According to MACE-MPA-0 (machine-learned potential), MgZn4O5 (P3m1) (P3m1 order with 10% unlike pairs) has a ΔHf of -1.81 eV atom⁻¹.

At the DFT-LDA level, CSi₂O₆ (No. 5) (remark: doubtful: it includes the strain energy of another functional's geometry) shows a ΔHf of -2.50 eV atom⁻¹.